Calculated properties

| Formula | System | Theory | Remark | Result |
|---|---|---|---|---|
| the reaction Al(EtCp)(CH3)2* → Al(CH3)2* + (EtCp)* on Al-terminated RuAl(100) | - | harmonic transition-state theory on optB88-vdW//rev-vdW-DF2 | the same calculation in rev-vdW-DF2 missed its lab check on barriers | log10 of the forward rate constant in s⁻¹ (200 °C) 7.9; log10 of the forward rate constant in s⁻¹ (300 °C) 8.7; log10 of the forward rate constant in s⁻¹ (400 °C) 9.2; log10 of the backward rate constant in s⁻¹ (300 °C, per site at unit coverages) 9.3; log10 of the reaction probability per collision from the gas (300 °C) 0.0 |
| elementary step cyclo[C(CH$_2$CH$_3$)(O)CHCHCHCH]* → (EtCp)* + O* over Ru(10$\bar{1}$5) | - | harmonic transition-state theory on RPBE//rev-vdW-DF2 | - | log10 of the forward rate constant in s⁻¹ (200 °C) 11.0; log10 of the forward rate constant in s⁻¹ (300 °C) 11.3; log10 of the forward rate constant in s⁻¹ (400 °C) 11.6; log10 of the backward rate constant in s⁻¹ (300 °C, per site at unit coverages) -3.7 |
| dissociation of SiClN(C(CH$_3$)(NCH$_3$))(CH$_3$)* into Me-amd* and SiCl* on the Si-terminated (011) surface of MnP-type RhSi (axes b < a < c) | Me-amd: N,N'-dimethylacetamidinate | harmonic transition-state theory on optB88-vdW//rev-vdW-DF2 | the same calculation in rev-vdW-DF2 missed its lab check on barriers | log10 of the forward rate constant in s⁻¹ (200 °C) 6.0; log10 of the forward rate constant in s⁻¹ (300 °C) 7.2; log10 of the forward rate constant in s⁻¹ (400 °C) 8.1 |
| loss of one H atom from adsorbed CHNHC to the Ir(111) surface, leaving CHNC* and H* | - | harmonic transition-state theory on optB88-vdW//rev-vdW-DF2 | the same calculation in rev-vdW-DF2 missed its lab check on barriers | log10 of the forward rate constant in s⁻¹ (200 °C) -0.9; log10 of the forward rate constant in s⁻¹ (300 °C) 1.5; log10 of the forward rate constant in s⁻¹ (400 °C) 3.2; log10 of the backward rate constant in s⁻¹ (300 °C, per site at unit coverages) 1.7 |
| loss of one F atom from adsorbed SiFN(CH$_3$)$_2$ to the surface, forming SiN(CH$_3$)$_2$* and F*, on Si-terminated NbSi$_2$(10$\bar{1}$2) | - | harmonic transition-state theory on rev-vdW-DF2 | this method missed its lab check on barriers | log10 of the forward rate constant in s⁻¹ (200 °C) 4.4; log10 of the forward rate constant in s⁻¹ (300 °C) 6.1; log10 of the forward rate constant in s⁻¹ (400 °C) 7.3; log10 of the backward rate constant in s⁻¹ (300 °C, per site at unit coverages) 5.2 |
| step in which adsorbed CH$_3$C(CH$_2$)N and adsorbed O react to give adsorbed CH$_3$C(CH)N and adsorbed OH on Mo(321) | - | harmonic transition-state theory on rev-vdW-DF2 | this method missed its lab check on barriers | log10 of the forward rate constant in s⁻¹ (200 °C, per site at unit coverages) 2.3; log10 of the forward rate constant in s⁻¹ (300 °C, per site at unit coverages) 4.3; log10 of the forward rate constant in s⁻¹ (400 °C, per site at unit coverages) 5.8; log10 of the backward rate constant in s⁻¹ (300 °C, per site at unit coverages) 5.6 |
| the reaction Mo(HN(CH3)2)N* → MoN* + HN(CH3)2* on Mo/N-terminated β-Mo2N(001) | - | harmonic transition-state theory on RPBE//rev-vdW-DF2 | the program warned about an electronic state | log10 of the forward rate constant in s⁻¹ (200 °C) 2.5; log10 of the forward rate constant in s⁻¹ (300 °C) 4.4; log10 of the forward rate constant in s⁻¹ (400 °C) 5.7 |
| the reaction W((CH3)3CN)2(N(CH3)2)2* → W((CH3)3CN)2(N(CH3)2)* + N(CH3)2* on Si-terminated tetragonal WSi2(112) | - | harmonic transition-state theory on rev-vdW-DF2 | this method missed its lab check on barriers | log10 of the forward rate constant in s⁻¹ (200 °C) 7.0; log10 of the forward rate constant in s⁻¹ (300 °C) 8.1; log10 of the forward rate constant in s⁻¹ (400 °C) 8.9; log10 of the backward rate constant in s⁻¹ (300 °C, per site at unit coverages) -6.7; log10 of the reaction probability per collision from the gas (300 °C) 0.0 |
| the reaction CH3I* → CH3* + I* on Al/Co-terminated CoAl(110) | - | harmonic transition-state theory on r2SCAN+rVV10//rev-vdW-DF2 | the same calculation in rev-vdW-DF2 missed its lab check on barriers; the energy of spin polarization is rev-vdW-DF2's; the program warned about an electronic state; the slab's lower magnetic state isn't used | log10 of the forward rate constant in s⁻¹ (200 °C) 7.5; log10 of the forward rate constant in s⁻¹ (300 °C) 8.5; log10 of the forward rate constant in s⁻¹ (400 °C) 9.3; log10 of the backward rate constant in s⁻¹ (300 °C, per site at unit coverages) -7.4; log10 of the reaction probability per collision from the gas (300 °C) 0.0 |
| reaction Rh(EtCp)* + O* → Rh(cyclo[C(CHCH3)CHCHCHCH])* + OH* on Rh(111) | - | harmonic transition-state theory on r2SCAN+rVV10//rev-vdW-DF2 | the same calculation in rev-vdW-DF2 missed its lab check on barriers; the barrier may be too low, as DFT didn't follow the whole path; the slab's lower magnetic state isn't used | log10 of the forward rate constant in s⁻¹ (200 °C, per site at unit coverages) 2.3; log10 of the forward rate constant in s⁻¹ (300 °C, per site at unit coverages) 4.2; log10 of the forward rate constant in s⁻¹ (400 °C, per site at unit coverages) 5.5; log10 of the backward rate constant in s⁻¹ (300 °C, per site at unit coverages) 2.8 |
| Ir(CO)$_2$* → Ir(CO)* + CO* on Al/Ir-terminated IrAl(110) | - | harmonic transition-state theory on RPBE//rev-vdW-DF2 | an earlier saddle may be higher | log10 of the forward rate constant in s⁻¹ (200 °C) 4.8; log10 of the forward rate constant in s⁻¹ (300 °C) 6.1; log10 of the forward rate constant in s⁻¹ (400 °C) 7.0; log10 of the backward rate constant in s⁻¹ (300 °C, per site at unit coverages) 6.5 |
| HCl_ads → Cl_ads + H_ads on the (111) surface of copper | - | harmonic transition-state theory on rev-vdW-DF2 | this method missed its lab check on barriers | log10 of the forward rate constant in s⁻¹ (200 °C) 10.5; log10 of the forward rate constant in s⁻¹ (300 °C) 10.8; log10 of the forward rate constant in s⁻¹ (400 °C) 10.9; log10 of the backward rate constant in s⁻¹ (300 °C, per site at unit coverages) 2.9; log10 of the reaction probability per collision from the gas (300 °C) -1.2 |